Q: What does r2SCAN+rVV10 give for a C atom (bonded to 2 O and C) of intact adsorbed tBuCOOH on adsorbate-free Co (0001) facet (adsorbate coverage of 1.19 per nm²)?
A: The C-O bond length (min) is 1.25 angstrom, the C-O bond length (max) is 1.31 angstrom, the bonded C–C distance is 1.50 angstrom and the height relative to the topmost heavy atom of the surface before adsorption is 2.9 angstrom.

Task: estimate the r2SCAN+rVV10 result for a C atom (bonded to 2 O and C) of intact adsorbed acetic acid on bare Cu(100) (coverage 0.99 per nm²).
Answer: C-O bond length (min) 1.23 angstrom, C-O bond length (max) 1.32 angstrom, bonded C–C distance 1.49 angstrom and height relative to the topmost heavy atom of the surface before adsorption 3.1 angstrom

Task: estimate the r2SCAN+rVV10 result for a C atom (bonded to 2 O and C, and to Si of the surface) of intact adsorbed acetic acid on bare Si(111), with adatoms and rest atoms (2×2) (coverage 0.65 per nm²) (remark: the real surface's full reconstruction is left out; at best metastable, as a reacted form is lower; a bond of the surface opens).
Answer: C-O bond length (min) 1.41 angstrom, C-O bond length (max) 1.43 angstrom, bonded C–C distance 1.51 angstrom, C–Si bond length to the surface 1.97 angstrom and height relative to the topmost heavy atom of the surface before adsorption 0.8 angstrom

Q: What does r2SCAN+rVV10 give for a C atom (bonded to 2 O, and to O of the surface) of intact adsorbed CO2 on hydroxylated (0001) slab of wurtzite ZnO (bridging OH: 5.6 nm⁻²) (adsorbate coverage of 0.92 per nm²) (remark: the slab has an unscreened polarization field; a bond of the surface opens)?
A: The C-O bond length (min) is 1.28 angstrom, the C-O bond length (max) is 1.29 angstrom, the C–O bond length to the surface is 1.32 angstrom and the height relative to the topmost heavy atom of the surface before adsorption is 0.6 angstrom.